Calculated properties

| Formula | Case | Theory | Remark | Molecular adsorption energy (negative if bound) [eV] |
|---|---|---|---|---|
| amorphous SiO2 surface with an OH density of 4.1 nm⁻² | (benzene)(1,3-cyclohexadiene)ruthenium adsorbed on a full inhibitor layer of acetic acid (bound by AcOH + OH* → C2H3O2* + H2O; 3.4 per nm²), less one molecule per cell,, lateral cell area: 1.45 nm² | HSE06-D3(BJ)//r2SCAN+rVV10 | not checked against measurements; one patch of a glass that a learned potential made; the slab has a lower form | -0.80 |